Computed values

We ran r2SCAN+rVV10//rev-vdW-DF2 on CH₃C(CH₂)OH* → CH₃C(CH)OH* + H* on Ru(101̄5) (remark: not checked against measurements) and found that its reaction energy E_rxn, non-interacting separate adsorbates is -0.24 eV.
We ran rev-vdW-DF2 on the reaction Ru(acac)3* + H* → Ru(acac)2* + Hacac* on Al-terminated RuAl(100) (Hacac: acetylacetone (enol), acac: acetylacetonate) (remark: this method puts whole depositions too far uphill) and found that its reaction energy E_rxn, non-interacting separate adsorbates is -4.28 eV.
When the dissociation of adsorbed PF into adsorbed F and P on Mo(110) is calculated with r2SCAN+rVV10//rev-vdW-DF2 (remark: not checked against measurements), the reaction energy E_rxn, non-interacting separate adsorbates is -1.19 eV.
When the dissociation of adsorbed CH₃CH₂CH₂CH₂ into adsorbed CH₃CH₂CH₂CH and adsorbed H on the Ru/Si-terminated (110) surface of CsCl-type RuSi is calculated with RPBE//rev-vdW-DF2 (remark: not checked against measurements), the reaction energy E_rxn, non-interacting separate adsorbates is 0.63 eV.
When the reaction Si-H* + Ru(dmbd)(CO)3 → Si-Ru(CO)3(dmbd·H)* (Ru(dmbd)(CO)3 = tricarbonyl(2,3-dimethylbutadiene)ruthenium) on Si(100)-(2×1), with one H on each dimer atom (1.18 nm² cell) is calculated with optB88-vdW//r2SCAN+rVV10 (remark: not checked against measurements), the reaction energy from the separated reactants to the adsorbed products is -0.41 eV.
We ran HSE06-D3(BJ)//r2SCAN+rVV10 on the reaction [C5H7O2]* + Ru(tmm)(CO)3 → [C5H7O2]Ru(tmm)(CO)2* + CO (Ru(tmm)(CO)3 = tricarbonyl(trimethylenemethane)ruthenium) at a full inhibitor layer of acetylacetone (enol) (bound by Hacac + OH* → C5H7O2* + H2O; 3.6 per nm²) on amorphous Al2O3 with 7.2 OH per nm² (1.11 nm² cell) (remark: not checked against measurements; one patch of a glass that a learned potential made; the slab has a lower form) and found that its reaction energy from the separated reactants to the adsorbed products is 1.06 eV and its reaction energy between isolated reactants and isolated products is 1.09 eV.
When the elementary step CoH(PF₂)(PF₃)* → Co(PF₂)(PF₃)* + H* at the Al/Co-terminated (110) surface of CoAl is calculated with r2SCAN+rVV10//rev-vdW-DF2 (remark: this method puts whole depositions too far uphill; the slab's lower magnetic state isn't used), the reaction energy E_rxn, non-interacting separate adsorbates is 0.05 eV.
When the etch step XeF2(g) → F (on 1 Ir) + XeF (near the surface, with no covalent bond to it) (XeF2 breaking its Xe-F bond) on bare IrO₂(110) surface (A = 1.20 nm² per surface cell) is calculated with RPBE//r2SCAN+rVV10 (remark: not checked against measurements; its electronic state is in doubt), the reaction energy from the separated reactants to the product is -1.92 eV.
When the reaction Ta(N(CH3)2)3(NH3)* → Ta(N(CH3)2)3(NH2)* + H* on N-terminated ε-TaN(10-11) is calculated with RPBE//rev-vdW-DF2 (remark: this method puts whole depositions too far uphill), the reaction energy E_rxn, non-interacting separate adsorbates is -1.55 eV.
When the reaction TaH3(Cp)* → TaH3* + (Cp)* on Si-terminated TaSi2(10-12) is calculated with r2SCAN+rVV10//rev-vdW-DF2 (remark: this method puts whole depositions too far uphill; the surface itself rearranges), the reaction energy E_rxn, non-interacting separate adsorbates is 1.52 eV.
When the reaction Na-O + H2O → Na-OH + H-O of one molecule with one Na-O bond in amorphous Na2Si2O5 (at one 2.33 Å bond picked as typical, with the attacked Na bonded to 5 O, and the leaving O to 1 Si and 3 Na at angles of 94°, 101° and 113° to the bond) is calculated with r2SCAN+rVV10 (remark: this method missed its lab check on reaction energies; a learned potential made the glass; other bonds change too; the search is unsure in glasses with a metal; the attacked bond doesn't fully break), the overall reaction energy from the free gas molecule and guest-free glass to the product (negative if downhill) is 0.38 eV.
When the reaction O-H* + Hf(NEtMe)4 → O-Hf(NEtMe)3* + HNEtMe (Hf(NEtMe)4 = tetrakis(ethylmethylamido)hafnium) at a full inhibitor layer of butanethiol (bound by BuSH + OH* → C4H9S* + H2O; 3.3 per nm²) on amorphous HfO₂ surface with an OH density of 6.7 nm⁻² (slab cell with a surface area of 1.19 nm²) is calculated with ωB97M-V//r2SCAN+rVV10 (remark: not checked against measurements; a surface atom is drawn up, over an unknown barrier; one patch of a glass that a learned potential made; the separated products may be too high), the reaction energy between isolated reactants and isolated products is -0.41 eV.